Simulation summary

1. bare, unpassivated NiSi(010) (space group No. 62, Pnma setting, b shortest), surface Si atom (bonded to 4 Ni and Si, and to Si of the adsorbate; 0.2 Å above the adsorbate-free surface's top heavy atom) beside reacted SiMe3F (split into C3H9Si (on Si) and F (on Si)), surface concentration Γ = 0.89 nm⁻²: r2SCAN ΔSCF on r2SCAN+rVV10 geometries (remark: its lab check passed, but had no case like this; the thin slab distorts; the surface is metastable, as it has a lower form; other products may be lower) core-level Si 2p3/2 binding energy (from the Fermi level, calibrated to one measured line) 98.89 eV, core-level Si 2p3/2 binding-energy shift (relative to the substrate's own line) -0.68 eV, initial-state part of the Si 2p3/2 shift (relative to the substrate's own line) -0.68 eV, final-state (screening) part of the Si 2p3/2 shift (relative to the substrate's own line) 0.00 eV
2. gas-phase dissociation GeMe3(NEt2) → GeMe3 + NEt2: r2SCAN-D4//ωB97X-D3(BJ) (remark: not checked against measurements) bond dissociation energy at 0 K 2.87 eV
3. decomposition step of surface-bound cyclic CH(O)CHCHCHCHCH to cyclic CCHCH(O)CHCHCH plus adsorbed H on Ru(0001): RPBE//rev-vdW-DF2 (remark: not checked against measurements) reaction energy (each species adsorbed separately) 0.39 eV
4. amorphous indium-zinc oxide (1:3 In:Zn), O atom (neighbours Zn at 1.90 Å (which has 3 O), Zn at 1.93 Å (4 O), Zn at 2.01 Å (4 O), In at 2.16 Å (6 O); 3.43 Å from the defect) at an O vacancy (charge +1; the missing O was bonded to 1 In and 3 Zn; nearest metals Zn at 2.0 Å, Zn at 2.2 Å, In at 2.4 Å, Zn at 2.8 Å and Zn at 3.4 Å): HSE06 on r2SCAN geometries (remark: a learned potential made the glass; it may ionize in a larger cell; this form is never the stable one in HSE06) net s spin on the atom (in its PAW sphere) 0.006 electrons, net p spin on the atom (in its PAW sphere) 0.046 electrons
5. interfacial Ge dangling bond (O₂Ge back-bonds) at the Ge(001)/GeO2 interface, structural model 2, 1.1 Å into the amorphous GeO2 from interface 1, total charge 0, reaction: Ge• + HF → Ge-F + H: HSE06 (remark: one path at one site in one model; an end point may not be fully relaxed; the path dips below its start; not checked against measurements) energy of the initial state relative to the neutral dangling bond alone and HF in the gas -0.04 eV
6. bare Cu(111), bis(ethylcyclopentadienyl)ruthenium adsorbed on a full inhibitor layer of pyrrole (bound by pyrrole → C4H4N* + ½ H2; 4.0 per nm²), less one molecule per cell,, 1.48 nm² cell: r2SCAN+rVV10 shortest distance from the molecule's H to the surface's Cu 2.59 Å, height of the precursor's Ru above the undisturbed layer's top heavy atom 0.9 Å, net Bader charge of the adsorbed molecule 0.02 e
7. β-Si3N4(0001) (6.0 NH2/nm², 6.0 NH/nm²), surface N atom (bonded to H and Si, and to Ta of the adsorbate; donating an H bond to N; 0.1 Å above the adsorbate-free surface's top heavy atom) beside intact adsorbed TaCl5, surface concentration Γ = 0.67 nm⁻²: r2SCAN ΔSCF on r2SCAN+rVV10 geometries (remark: its lab check passed, but had no case like this; a bond of the surface opens) core-level N 1s binding energy (from the vacuum level of the adsorbate-free surface, calibrated to one measured line) 400.48 eV, core-level N 1s binding-energy shift (relative to the substrate's own line) 0.06 eV, initial-state part of the N 1s shift (relative to the substrate's own line) 0.25 eV, final-state (screening) part of the N 1s shift (relative to the substrate's own line) -0.19 eV
8. cleavage of the Al(SH)–H bond in gas-phase AlH(SH): PBE0-D3(BJ)//ωB97X-D3(BJ) (remark: not checked against measurements) bond dissociation energy at 0 K 1.82 eV
9. gaseous CrO2Cl2, name: dichlorodioxochromium: PBE0-D3(BJ)//ωB97X-D3(BJ) (remark: not checked against measurements; the double hybrid and the other functionals disagree) vertical ionization energy 11.82 eV, adiabatic ionization energy (the cation is rearranged) 11.26 eV, vertical electron affinity 3.47 eV, adiabatic electron affinity 3.98 eV, anion vertical detachment energy 4.39 eV
10. amorphous HfF4 (a-HfF4), reaction HfI2* + 2 F* → Hf vacancy + HfF2I2(g) at a top Hf atom (originally bonded to 6 F), cell area 1.39 nm²: r2SCAN+rVV10 (remark: not checked against measurements; one site of one small amorphous model) desorption energy of the etch product 2.88 eV
11. C54-TiSi2(111), Si-terminated: cyclo[CH(SiI)CHCHCHCH]* → cyclo[CH(Si)CHCHCHCH]* + I*: r2SCAN+rVV10//rev-vdW-DF2 (remark: the same calculation in rev-vdW-DF2 missed its lab check; no saddle, as the path falls straight to the products) energy of the proposed path's top above the adsorbed reactant 0.25 eV
12. an O vacancy near the interface of amorphous HfO2 on amorphous InGaZn4O7, 1.0 Å into the amorphous HfO2 from interface 1, at a site bonded to 2 Hf + 1 Zn: HSE06 (remark: one site in one model; a charge may be bound only by the small cell) net spin moment (charge state +1) 1 μB, shortest distance across the vacancy, Zn-Hf (charge state +1) 3.30 Å, largest Hirshfeld spin of one atom, on Zn (charge state +1) 0.33 μB
13. Si-doped Pbcn Hf0.5Zr0.5O2 (3.12 cat.% Si), cell and ions relaxed to zero stress, single Zr16Hf15SiO64 SQS cell: HSE06 on r2SCAN+rVV10 geometries (remark: not checked against measurements) calculated band gap (counting any defect levels) 5.96 eV
14. amorphous indium gallium zinc oxide with an atomic ratio of In:Ga:Zn = 1:1:4, O atom (bonded to 1 In, 2 Ga and 1 Zn; to 1 In, 1 Ga and 1 Zn without the defect; 3.21 Å from the defect) at an O vacancy holding one H (charge -1; as H on metal; the missing O was bonded to 1 In and 3 Zn; nearest metals Ga at 1.5 Å, In at 1.8 Å, Zn at 2.5 Å, Zn at 2.6 Å and Zn at 3.3 Å): r2SCAN (remark: not checked against measurements; a learned potential made the glass; metals trap two of the electrons, and in HSE06 such forms are almost never as stable as charge +1; without the cell's charged background, about 0.2 eV higher per unit of positive charge; with the core hole its sign may differ) initial-state O 1s binding-energy shift (relative to its element's mean in the defect-free film) 0.09 eV, initial-state O 1s binding-energy shift (relative to the same atom without the defect) 0.00 eV
15. amorphous indium gallium zinc oxide with an atomic ratio of In:Ga:Zn = 5:1:3, O atom (bonded to 2 In and 1 Zn; to 3 In and 1 Zn without the defect; 3.50 Å from the defect) at interstitial H (charge -1; as H on metal; nearest metals Zn at 1.7 Å, In at 1.7 Å, Zn at 2.5 Å, In at 3.1 Å and In at 3.3 Å): LAK on r2SCAN geometries (remark: such values missed their lab check; a learned potential made the glass; usually not the lowest form at this charge) quadrupole coupling C_Q of ¹⁷O 4.03 MHz
16. substitutional N at the O site in amorphous Ga2O3, O site originally coordinated by three Ga at 1.82, 1.87 and 2.16 Å, Fermi level at the CBM, relative to ½N2 and ½O2: HSE06 (remark: a learned potential made the glass; not checked against measurements, and a related check on crystals missed; a single hole may be bound too weakly; one site in one model) formation energy (charge 0) 4.64 eV
17. gaseous FeBr(CO)⁺, quintet, cation of: bromo(carbonyl)iron: ωB97X-D3(BJ) zero-point energy 0.222 eV, lowest harmonic wavenumber 16 cm-1, highest harmonic wavenumber 2375 cm-1
18. Co/Si-terminated CoSi(100) with one Si atom in the outermost plane replaced by Sb: rev-vdW-DF2 height of Sb above the clean surface's top atoms 0.65 Å, displacement of Sb from the lattice site 0.65 Å, distance from Sb to the nearest Co 2.52 Å, distance from Sb to the nearest Si 2.94 Å, Bader charge of Sb 0.19 e, largest displacement of a host atom 0.10 Å
19. wurtzite AlN alloyed with Y at 16.7% of the cation sites, (0001) film, -1% epitaxial strain, one Al40Y8N48 SQS supercell, single-domain state: PBEsol (remark: the same calculation in r2SCAN+rVV10 missed its lab check) piezoelectric constant d33,f of a clamped film (along its normal) 5.90 pm/V
20. amorphous gallium-zinc oxide (1:5 Ga:Zn), O atom (bonded to 4 Zn; 3.02 Å from the defect) at interstitial H (charge -1; as a hydroxyl; nearest metals Zn at 2.4 Å, Zn at 2.4 Å, Zn at 2.6 Å, Zn at 2.6 Å and Zn at 2.7 Å): HSE06 on r2SCAN geometries (remark: such values missed their lab check; a learned potential made the glass; metals trap two of the electrons, and in HSE06 such forms are almost never as stable as charge +1; includes a lasting rearrangement of the glass; the sign means little, as η is near 1) quadrupole coupling C_Q of ¹⁷O -1.06 MHz
21. hydroxylated m-ZrO2(-111) with 4.5 bridging OH/nm², MoO2Cl2 adsorbed on a full inhibitor layer of butanethiol (bound by BuSH + OH* → C4H9S* + H2O; 3.0 per nm²), less one molecule per cell,, 10 Pa gas pressure, 1.33 nm² cell: transition-state theory on rev-vdW-DF2//r2SCAN+rVV10 (remark: not checked against measurements; with estimated vibrations) log10 of the equilibrium fractional coverage by the intact molecule, ignoring reactions (400 °C) -0.4
22. wurtzite AlN with Mg on 16.7% of the cation sites and Hf on 16.7% of the cation sites, (0001) film at 0% biaxial strain, one quasi-random Al32Mg8Hf8N48 cell: PBEsol (remark: the same calculation in HSE06 missed its lab check) calculated band gap (counting any defect levels) 2.26 eV
23. clean W(110), ordered monolayer of the amine C4H11N (R-NH2 → RNH2*, R = butyl), 4.72 × 10¹⁴ molecules/cm², 1 per cell: rev-vdW-DF2 (remark: this kind of calculation missed its lab check; such tilts were far too large) tilt of the tails from the surface normal 22 degrees
24. aqueous Ge-Si scission with F⁻ as the etching species (GeF3-SiH3 cluster for SiGe), 1 M etchant, 3 more waters treated explicitly, associative channel, distinct from the lowest-lying path found: PBE0-D3(BJ)/SMD//B3LYP-D4 (remark: this method missed its lab check; rough, as a constrained structure stands in for a saddle; ωB97M-V's barriers for Ge and SiGe are far above those from measured etch rates) Gibbs energy barrier at 25 °C (largest rise from the reactants or any minimum reached first) 156.1 kJ/mol